Computed values

In₂AlPTe₃ (#8) | DFT-LDA (remark: doubtful: differences from other cells or methods may come from unequal k-meshes, smearings or other settings) | max. Γ phonon freq. (computed cell) 370.3 cm^-1
Rb₅NaS₂Te (#123) | r2SCAN meta-GGA | max. Γ phonon freq. (computed cell) 324.2 cm^-1
LiGaSeS (I212121) | DFT-LDA | max. Γ phonon freq. (computed cell) 402.2 cm^-1 | alloy formation enthalpy from the I4̄2d parent compounds LiGaS₂ and LiGaSe₂ 3.006 meV per atom
Cd₂ZnSe₃ (#8) | Stillinger-Weber (force field) | max. Γ phonon freq. (computed cell) 313.4 cm^-1
SiGe₃ (#122) | SevenNet-l3i5 (machine-learned potential) | max. Γ phonon freq. (computed cell) 342.9 cm^-1
AlInN₂ (#115) | N12 | max. Γ phonon freq. (computed cell) 656.6 cm^-1 | alloy formation enthalpy from the F4̄3m parent compounds AlN and InN 70.09 meV per atom
rocksalt zinc monoxide (#225) | HSE06+D3(BJ) | max. Γ phonon freq. (computed cell) 526.8 cm^-1
RbAsCl₂F₂ (#5) | GGA-PBEsol | max. Γ phonon freq. (computed cell) 644.3 cm^-1
Hf₂SnO₆ (#162) | SevenNet-l3i5 (machine-learned potential) | max. Γ phonon freq. (computed cell) 699.2 cm^-1
Pb₂TeBrCl (#12) | DFT-LDA | max. Γ phonon freq. (computed cell) 166.9 cm^-1
ZrSnSSe₃ (#8) | r2SCAN+D3(BJ) | max. Γ phonon freq. (computed cell) 310.5 cm^-1
BaPtCd (#63) | PET-MAD-S 1.6 (machine-learned potential) | max. Γ phonon freq. (computed cell) 149.8 cm^-1
indium(II) selenide (InSe) (#12) | SevenNet-0+D3(BJ) (machine-learned potential) | max. Γ phonon freq. (computed cell) 236.4 cm^-1
CsKTlTaSe4 (I222) | HSE06 hybrid DFT | max. Γ phonon freq. (computed cell) 274.8 cm^-1 | alloy formation enthalpy from the I4̄2m parent compounds K₂TlTaSe₄ and Cs₂TlTaSe₄ 2.403 meV per atom
yttrium digermanate (Y₂Ge₂O₇) (#11) | r2SCAN meta-GGA | max. Γ phonon freq. (computed cell) 888.3 cm^-1
ZrTaSi (#129) | PET-OMat-S (machine-learned potential) | max. Γ phonon freq. (computed cell) 341.3 cm^-1
PbSnSeTe (#11) | PET-MAD-S 1.6 (machine-learned potential) | max. Γ phonon freq. (computed cell) 122.9 cm^-1
Cu2Ga2SeSTe2 (C2) | DFT-LDA | max. Γ phonon freq. (computed cell) 325.7 cm^-1
RbSnInBr₂Cl₄ (#5) | PET-MAD-S 1.6 (machine-learned potential) (remark: doubtful: it relaxed to a cell whose proportions differ from the given one's by over 8%) | max. Γ phonon freq. (computed cell) 243.5 cm^-1 | alloy formation enthalpy from the P312 parent compounds RbSnInCl₆ and RbSnInBr₆ -5.237 meV per atom
LaSbAs₂O₈ (#82) | PBEsol0 | max. Γ phonon freq. (computed cell) 849.0 cm^-1
Si₂SnGe (#9) | GFN1-xTB (tight binding) | max. Γ phonon freq. (computed cell) 475.7 cm^-1 | alloy formation enthalpy from the C2/c parent compounds SiGe and SiSn -99.54 meV per atom
Cs₂Na₃LiP₂ (#6) | r2SCAN meta-GGA | max. Γ phonon freq. (computed cell) 311.1 cm^-1
ScGaS₃ (#11) | PET-OMat-S+D3(BJ) (machine-learned potential) | max. Γ phonon freq. (computed cell) 393.5 cm^-1
Ba2Cu2HfSe5 (C2/m) | r2SCAN meta-GGA | max. Γ phonon freq. (computed cell) 208.4 cm^-1
SiGe₃O₈ (#81) | r2SCAN meta-GGA | max. Γ phonon freq. (computed cell) 1046 cm^-1 | alloy formation enthalpy from the I4̄2d parent compounds SiO₂ and GeO₂ 8.348 meV per atom
TiNbB₂ (#6) | SevenNet-l3i5 (machine-learned potential) | max. Γ phonon freq. (computed cell) 584.1 cm^-1 | alloy formation enthalpy from the Cmcm parent compounds NbB and TiB -6.173 meV per atom
Ge₂SnS₂Te (#8) | PET-OMAD-S (machine-learned potential) | max. Γ phonon freq. (computed cell) 236.7 cm^-1
Ba₅PbSr₂Ta₄O₁₈ (#174) | SevenNet-0 (machine-learned potential) | max. Γ phonon freq. (computed cell) 783.1 cm^-1
Na2SrBr4 (C2/m) | r2SCAN meta-GGA | max. Γ phonon freq. (computed cell) 175.7 cm^-1
Sr₂CaSnO (#123) | r2SCAN meta-GGA | max. Γ phonon freq. (computed cell) 351.2 cm^-1
MgAg₂SiSe₄ (#121) | HSE06 hybrid DFT | max. Γ phonon freq. (computed cell) 421.4 cm^-1
P₈Se₃S (#1) | r2SCAN+D3(BJ) | max. Γ phonon freq. (computed cell) 506.7 cm^-1 | alloy formation enthalpy from the C2/m parent compounds P₂Se and P₂S 0.334 meV per atom